First-principles data

At the DFT-PBEsol level, the Hf monomer at an A step (square microfacet) on Pt(111) (remark: the same calculation in r2SCAN+rVV10 missed its lab check on barriers; the adatom is metastable, as it's lower once it enters or rearranges the surface) shows a hop barrier on the terrace at the top of the step of 0.181 eV, a barrier to adatom hopping along the ascending step edge, on the lower terrace side of 0.814 eV, an Ea for step descent by hopping (initial state at the upper step edge) of 1.104 eV, a ΔEES for the hopping mechanism, ETS(descent) − ETS(terrace) of 0.913 eV, an Ea for step descent by exchange (initial state at the upper step edge) of 0.128 eV and an ESB for descent by exchange (descent transition state relative to terrace transition state) of -0.062 eV. According to RPBE, a single Pt atom adsorbed at a close-packed step of Al(100) (remark: the same calculation in r2SCAN+rVV10 missed its lab check on barriers) has a hop barrier on the terrace at the top of the step of 0.024 eV, a barrier to adatom hopping along the ascending step edge, on the lower terrace side of 0.664 eV, an Ea for step descent by hopping (initial state at the upper step edge) of 1.602 eV, a ΔEES for the hopping mechanism, ETS(descent) − ETS(terrace) of -0.169 eV, an Ea for step descent by exchange (initial state at the upper step edge) of 0.402 eV and an ESB for descent by exchange (descent transition state relative to terrace transition state) of -1.369 eV.